First-principles data

DFT-r2SCAN predicts that TaSiC2 (space group P3m1, No. 156) has an electronic density of states near the Fermi level (within about 0.4 eV) of 0.263 states/eV per atom.
AM05 predicts that AlRu2Mo (space group Fm-3m, No. 225) has an electronic density of states near the Fermi level (within about 0.4 eV) of 0.760 states/eV per atom.
DFT-r2SCAN gives the C_N defect in MoN (space group P63/mmc, No. 194) (1/16 substitution) an electronic density of states near the Fermi level (within about 0.4 eV) of 0.385 states/eV per atom.
DFT-PBEsol gives Al substituting for Fe (next to 4 Co, 4 Fe and 4 Pt) in Fe3CoPtNi (space group P4mm) (16.7% Al) an electronic density of states near the Fermi level (within about 0.4 eV) of 0.904 states/eV per atom, a spin polarisation in the vicinity of the Fermi level of -58.23 %, a total spin magnetic moment of the cell of 18.31 Bohr magnetons and a maximum local spin moment of 2.817 Bohr magnetons.
DFT-PBEsol predicts that the Sc_Ta defect in MoTa (space group Cmmm, No. 65) (1/16 substitution) has an electronic density of states near the Fermi level (within about 0.4 eV) of 0.774 states/eV per atom.
r²SCAN+D4 predicts that BiGaInAg9 (space group P3, No. 143) has an electronic density of states near the Fermi level (within about 0.4 eV) of 0.289 states/eV per atom.
vdW-DF2 predicts that Pt4Se4Te3S (space group P3m1, No. 156) has an electronic density of states near the Fermi level (within about 0.4 eV) of 0.299 states/eV per atom.
DFT-PBE gives Ta substituting for Zr (site 1 of 2) in HfZr2TiN4 (space group R3m) (25% Ta) an electronic density of states near the Fermi level (within about 0.4 eV) of 0.372 states/eV per atom.